Calculated properties

Task: estimate the r2SCAN+rVV10 result for hexagonal NbN(101̄0) grown on SrTiO₃(100) (remark: this method failed a lab check: work of separation).
Answer: interface separation energy 0.849 J/m^2

Q: What does r2SCAN+rVV10 give for ZrSi(001) grown on BaAg₅(112̄1)?
A: The interface separation energy is 1.93 J/m^2, the minimum atom–atom distance between film and substrate is 2.48 Å and the work function of ZrSi minus that of BaAg₅ is 0.281 eV.

Task: estimate the r2SCAN+rVV10 result for YZn(111) grown on In₄Te₃(010).
Answer: minimum atom–atom distance between film and substrate 2.68 Å and interface dipole barrier -1.72 eV

Q: What does r2SCAN+rVV10 give for Bi(011̄2) grown on BeS(110)?
A: The minimum atom–atom distance between film and substrate is 3.46 Å and the interface dipole barrier is -0.0689 eV.

Task: estimate the r2SCAN+rVV10 with HSE06 band edges result for the Hf₅Te₄(100)/TaRuSb(110) interface (remark: this method failed a lab check: a barrier's change between two metals on one substrate).
Answer: ΦBn 0.802 eV and ΦBp 0.445 eV

Q: What does r2SCAN+rVV10 with HSE06 band edges give for P-3m1 SnSe2(0001) on P4/nmm SrTiN2(001)?
A: The VBO (SnSe₂ − SrTiN₂) is -0.624 eV and the CBO (SnSe₂ − SrTiN₂) is -1.27 eV.

Task: estimate the r2SCAN+rVV10 result for Rh(111) grown on CsICl₂(011̄2), fit 2.
Answer: minimum atom–atom distance between film and substrate 2.34 Å and interface dipole barrier -0.387 eV

Task: estimate the r2SCAN+rVV10 result for CaF₂(111) grown on SiO₂(110) (I4̄2d).
Answer: minimum atom–atom distance between film and substrate 1.60 Å

Task: estimate the r2SCAN+rVV10 with HSE06 band edges result for the BaI₂(001)/BaAl₂O₄(101̄0) interface, fit 2.
Answer: VBO (BaI₂ − BaAl₂O₄) 1.72 eV and CBO (BaI₂ − BaAl₂O₄) -0.0213 eV

Q: What does r2SCAN+rVV10 give for P-3m1 CaMg2Bi2(0001) on F-43m ZnTe(110)?
A: The interface separation energy is 0.508 J/m^2, the minimum atom–atom distance between film and substrate is 2.76 Å and the interface dipole barrier is -0.669 eV.

Task: estimate the r2SCAN+rVV10 result for HfSiS(001) grown on Mo(100).
Answer: interface separation energy 2.37 J/m^2, minimum atom–atom distance between film and substrate 2.34 Å and work function of HfSiS minus that of Mo 0.828 eV

Task: estimate the r2SCAN+rVV10 result for Yb₃Si₅(101̄0) grown on LaMg₂(100).
Answer: interface separation energy 2.01 J/m^2, minimum atom–atom distance between film and substrate 2.70 Å and work function of Yb₃Si₅ minus that of LaMg₂ 1.24 eV

Q: What does r2SCAN+rVV10 give for CoAl(100) grown on Ni₃P(110)?
A: The interface separation energy is 4.08 J/m^2, the minimum atom–atom distance between film and substrate is 2.13 Å and the work function of CoAl minus that of Ni₃P is -0.649 eV.

Q: What does r2SCAN+rVV10 give for P63/mmc Be(0001) on I-42d CuGaS2(101) (remark: this method failed a lab check: work of separation)?
A: The interface separation energy is 1.25 J/m^2.

Task: estimate the r2SCAN+rVV10 result for NbB(001) grown on SnSe(100) (Pnma).
Answer: minimum atom–atom distance between film and substrate 2.40 Å and interface dipole barrier -0.450 eV

Q: What does r2SCAN+rVV10 with HSE06 band edges give for the KTbS₂(0001)/GaAs(111)A interface, fit 3 (remark: 4f levels left out)?
A: The VBO (KTbS₂ − GaAs) is 0.592 eV and the CBO (KTbS₂ − GaAs) is 2.43 eV.

Q: What does r2SCAN+rVV10 with HSE06 band edges give for the LaCuOSe(102)/WS₂(0001) interface?
A: The VBO (LaCuOSe − WS₂) is 0.671 eV and the CBO (LaCuOSe − WS₂) is 1.79 eV.

Q: What does r2SCAN+rVV10 give for Pt(001) on BaO(001) (rock salt type) (remark: this method failed a lab check: a work of adhesion's change between two substrates)?
A: The work of interfacial separation per unit area is 1.53 J/m^2, the W_adh (upper limit 2 × metal surface energy) is 1.53 J/m^2 and the angle of contact is 113 degrees.

Task: estimate the r2SCAN+rVV10 result for P-4m2 InGaP2(100) [zincblende (110)] on I4/mmm Ba2ZrO4(001).
Answer: interface separation energy 0.590 J/m^2, minimum atom–atom distance between film and substrate 1.84 Å and interface dipole barrier 2.61 eV

Task: estimate the r2SCAN+rVV10 result for monolayer ZrSe₃ on an Al(111) electrode (remark: the sheet didn't stay whole).
Answer: rigid work of separation 1.10 J/m^2, interlayer distance 2.67 Å, WF of the contact 4.06 eV and vacuum level shift on adding the 2D layer 0.835 eV

Q: What does r2SCAN+rVV10 give for Al(110) grown on Li₂ZrF₆(101̄0)?
A: The minimum atom–atom distance between film and substrate is 2.72 Å and the interface dipole barrier is 0.608 eV.

Task: estimate the r2SCAN+rVV10 result for RbIO₃(112̄0) grown on ZnSe(110).
Answer: interface separation energy 0.367 J/m^2, minimum atom–atom distance between film and substrate 2.03 Å and interface dipole barrier -0.875 eV

Task: estimate the r2SCAN+rVV10 result for Fd-3m TiW(111) [bcc (111)] on P21/m In6S7(001).
Answer: minimum atom–atom distance between film and substrate 2.35 Å and interface dipole barrier -1.35 eV

Q: What does r2SCAN+rVV10 give for Pd(110) grown on InGaN₂(100) [wurtzite (11-20)] (remark: this method failed a lab check: work of separation)?
A: The interface separation energy is 2.47 J/m^2.

Task: estimate the r2SCAN+rVV10 result for TiC(100) grown on Cu(100), fit 2.
Answer: interface separation energy 2.37 J/m^2, minimum atom–atom distance between film and substrate 2.03 Å and work function of TiC minus that of Cu -0.0282 eV

Task: estimate the r2SCAN+rVV10 result for ZrSiSe(001) grown on Cu₂HgSiTe₄(110) (remark: this method failed a lab check: work of separation).
Answer: interface separation energy 0.310 J/m^2

Q: What does r2SCAN with HSE06 band edges give for the interface between La and In₂AsP(001) (remark: this method failed a lab check: a barrier's change between two contacts on one III–V crystal; this method failed a lab check: a barrier's change between two nitrides or other such compounds on Si or Ge)?
A: The ΦBn is -0.447 eV and the ΦBp is 1.20 eV.

Q: What does r2SCAN+rVV10 with HSE06 band edges give for the AlSb(100)/Cu₂CdSiTe₄(001) interface?
A: The VBO (AlSb − Cu₂CdSiTe₄) is 0.877 eV and the CBO (AlSb − Cu₂CdSiTe₄) is 1.29 eV.

Q: What does r2SCAN+rVV10 give for SnO₂(110) grown on BiPO₄(101̄0)?
A: The minimum atom–atom distance between film and substrate is 2.08 Å.

Task: estimate the r2SCAN+rVV10 result for ZnRh₂O₄(110) grown on BeSe(110).
Answer: interface separation energy 1.91 J/m^2, minimum atom–atom distance between film and substrate 1.50 Å and interface dipole barrier -0.0945 eV

Q: What does r2SCAN+rVV10 with HSE06 band edges give for the WO₃(001)/triclinic HfZrO₄(001) [baddeleyite (001)] interface?
A: The VBO (WO₃ − HfZrO₄) is -0.752 eV and the CBO (WO₃ − HfZrO₄) is -4.46 eV.

Q: What does r2SCAN+rVV10 give for I41/amd ThSiO4(100) on R3m Sb2TeSe2(0001)?
A: The interface separation energy is 0.381 J/m^2, the minimum atom–atom distance between film and substrate is 3.06 Å and the interface dipole barrier is 0.501 eV.